First-principles data

formula; case; theory; result
FeF3(OH)²⁻ (aq); distorted tetrahedral, quintet; B3LYP-D4/C-PCM with no outer waters; "minimum bond length r_min(Fe–F) 1.976 Å; longest Fe–F bond length 1.984 Å; Fe–OH bond length 1.985 Å"
aqueous [FeF2(OH)(H2O)]⁻; distorted tetrahedral, quintet; B3LYP-D4/C-PCM with no outer waters; "minimum bond length r_min(Fe–F) 1.924 Å; longest Fe–F bond length 2.003 Å; Fe–OH bond length 1.922 Å; d(Fe–OH2) 2.185 Å"